Crystal	Symmetry	Case	Theory	Remark	Result
CoNi<sub>2</sub>Sn<sub>4</sub>	No. 166	Mn-for-Ni substitution, 1/8 substitution	DFT-HSE06	doubtful	net μ<sub>spin</sub> per cell 10.13 Bohr magnetons
Mg<sub>2</sub>Pb<sub>5</sub>Se<sub>7</sub>	No. 2	neutral vacant Se site (site 1 of 4), 28-atom cell, chemical potentials of the pure elements	DFT-r2SCAN	-	ΔE<sub>f</sub> 2.68 eV
Sc2Ge	P4/nmm	(001) surface, 22.3 Å film	DFT-HSE06	doubtful: it includes the strain energy of another functional's geometry	surface energy σ 0.99 J m-2
Rh<sub>4</sub>Cu	No. 87	-	DFT-PBEsol	-	frequency of the lowest Γ-point optical mode (negative values denote imaginary frequencies) 172.2 1/cm
HfZrO4	I41/amd	(110) surface, 7.1 Å film	DFT-HSE06	-	VBM depth below vacuum 6.18 eV
Ni2SiO4	Fd-3m	C substituting for O, 12.5% C	DFT-r2SCAN	-	a 8.062 Å; mean separation between the doped site and its nearest neighbour (NN) 1.896 Å; lattice volume change on a per-atom basis 0.731 %
ScCuSSe	No. 12	(1 1 0) surface, t<sub>film</sub> = 10.7 Å	HSEsol	-	theoretical energy band gap 2.19 eV
Fe<sub>2</sub>Ir<sub>5</sub>Ni<sub>2</sub>	-	thin film exposing the (001) face, thickness ≈ 11 Å, indices referred to the ordered cell, Ru substituted for the outermost Fe	vdW-DF-C09	-	work function φ 5.16 eV
Mg<sub>4</sub>Ag<sub>5</sub>Bi	No. 123	-	DFT (LDA)	doubtful: it includes the strain energy of another functional's geometry	E<sub>form</sub> -0.17 eV atom⁻¹
BeY3CrS7	P63	Sb substituting for S (site 2 of 3), 1 in 14	DFT-r2SCAN	not the ground state	net μ<sub>spin</sub> per cell 5 Bohr magnetons; largest local spin magnetic moment μ<sub>spin</sub> 2.931 Bohr magnetons
BaLaTe<sub>2</sub>	No. 160	neutral interstitial Ba, calculated in a cell of 28 atoms	DFT-PBEsol	-	DOS near E<sub>F</sub> (about ±0.4 eV) 0.554 states/eV per atom
BaCrS3	P63/mmc	-	DFT-PBEsol	-	magnetic moment 0.36 μB/atom
GdPtSi	I41md	(110) surface, 4.3 Å film	PBEsol+SOC	-	surface energy σ 1.82 J m-2
Na<sub>2</sub>YScSe<sub>4</sub>	No. 10	-	DD-r²SCANH	-	theoretical energy band gap 2.78 eV
CaCd<sub>2</sub>P<sub>2</sub>	No. 164	S-for-P substitution, 25% S substitution	DFT-r2SCAN	-	a 4.379 Å; lattice parameter c 6.877 Å; mean dopant–neighbour distance over the 7 closest atoms 2.863 Å; lattice volume change on a per-atom basis 1.601 %
TeO3	-	Cl substituting for O in a sheet, 1 in 24	HSEsol	doubtful	net μ<sub>spin</sub> per cell 0.500 Bohr magnetons; largest local spin magnetic moment μ<sub>spin</sub> 0.050 Bohr magnetons
HfScAs	No. 25	-	DFT-r2SCAN	doubtful	alloy formation enthalpy from the P4/nmm parent compounds Sc<sub>2</sub>As and Hf<sub>2</sub>As 49.23 meV atom⁻¹
Zr2NiZn3	P63/mmc	W substituting for Zr, 1 in 12	DFT-r2SCAN	-	a 5.095 Å; lattice parameter c 8.239 Å; mean dopant–neighbour distance over the 16 closest atoms 2.969 Å; lattice volume change on a per-atom basis -1.363 %
BaSnRhGe<sub>2</sub>	No. 42	-	LDA (VWN)	-	DOS near E<sub>F</sub> (about ±0.4 eV) 0.437 states/eV per atom
CsFeF<sub>4</sub>	No. 57	Co-for-Fe substitution, 12.5% Co substitution	DFT-HSE06	not the ground state	theoretical gap between the highest occupied and lowest unoccupied levels 3.370 eV; net μ<sub>spin</sub> per cell 39 Bohr magnetons; largest local spin magnetic moment μ<sub>spin</sub> 4.248 Bohr magnetons
rutile tin dioxide	-	Ru-for-Sn substitution, 1/8 substitution	r²SCAN+D3(BJ)-ATM	-	net μ<sub>spin</sub> per cell 2 Bohr magnetons; largest local spin magnetic moment μ<sub>spin</sub> 1.309 Bohr magnetons
low quartz (silica)	-	Re-for-Si substitution, 1/9 substitution	TPSS	-	net μ<sub>spin</sub> per cell 1 Bohr magnetons
LiUO3	R3c	-	PBEsol+SOC	-	largest local spin magnetic moment μ<sub>spin</sub> 0.777 Bohr magnetons; largest single-atom μ<sub>orb</sub> (magnitude) 1.032 Bohr magnetons
Cd<sub>5</sub>ZnSe<sub>6</sub>	No. 1	neutral vacant Se site (site 5 of 6), calculated in a cell of 24 atoms	DD-RSH-CAM	-	theoretical maximum bandgap in the neighbourhood of the Fermi energy 2.095 eV; theoretical gap between the highest occupied and lowest unoccupied levels 2.095 eV
La<sub>5</sub>Pd<sub>2</sub>Ga	No. 69	neutral vacant La site (14-fold site), 32-atom cell, chemical potentials of the pure elements	r²SCAN+SOC	doubtful: it includes the strain energy of another functional's geometry	ΔE<sub>f</sub> 0.88 eV
YIrSi	No. 62	(0 1 0) surface, t<sub>film</sub> = 4.2 Å	DFT (LDA)	doubtful: it includes the strain energy of another functional's geometry	surface energy σ 1.97 J m-2
aluminum niobate	No. 3	Ta-for-Nb substitution (site 2 of 2), 8.33% Ta substitution	DFT-r2SCAN	-	a 5.924 Å; unit-cell parameter b 5.330 Å; lattice parameter c 9.631 Å; mean dopant–neighbour distance over the 4 closest atoms 1.845 Å; lattice volume change on a per-atom basis -0.012 %
Ti<sub>2</sub>Nb	No. 139	(0 0 1) surface, t<sub>film</sub> = 17.5 Å	r²SCAN+SOC	-	work function φ 3.34 eV
Zr<sub>2</sub>WMoS<sub>8</sub>	No. 6	neutral vacant S site (site 2 of 8), 24-atom cell, chemical potentials of the pure elements	r²SCAN+D3(BJ)	-	ΔE<sub>f</sub> 2.66 eV
Y<sub>3</sub>Au<sub>3</sub>Ag<sub>3</sub>In<sub>2</sub>Ga	No. 44	-	DFT-PBEsol	-	mean atomic volume 19.9 A^3/atom
L12 TiIr<sub>3</sub>	No. 221	Sc-for-Ti substitution, 1/8 substitution	DFT-PBEsol	-	DOS near E<sub>F</sub> (about ±0.4 eV) 0.760 states/eV per atom
In4PAs2Sb	I-42m	(100) surface, 12.3 Å film	MS-B86bl	doubtful	work function φ 4.44 eV